Simulation summary

Formula  Space group  Case  Method  Remark  Surface energy [J/m²]
orthorhombic vanadium silicide VSi2(001) surface  Fddd  thickness t = 8.3 Å  LDA  -  2.39
monoclinic MgSiO3(100) surface  C2/m  thickness t = 20.7 Å  rigid-ion Morse (force field)  -  1.23
Ti2NbCN2  Immm  (001) surface, 18.3 Å film  SevenNet-0 (machine-learned potential)  -  2.39
monoclinic GeC5Si2(010) surface  Cm  thickness t = 7.5 Å  PBE  -  2.29
rhombohedral platinum cobalt oxide PtCoO2(11-20) surface  R-3m  thickness t = 5.7 Å  MACE-MPA-0 (machine-learned potential)  -  0.97
orthorhombic ordered AlP0.5As0.5(110) surface  Pmn21  thickness t = 10.2 Å  PET-OMat-S (machine-learned potential)  -  0.69
geikielite (TiMgO3)  -  (0001) face, thickness t = 13.9 Å  rigid-ion Morse (force field)  -  1.09
orthorhombic titanium nickel silicide TiNiSi2(100) surface  Pmn21  thickness t = 3.8 Å  PBE  doubtful: it includes the strain energy of another functional's geometry  1.42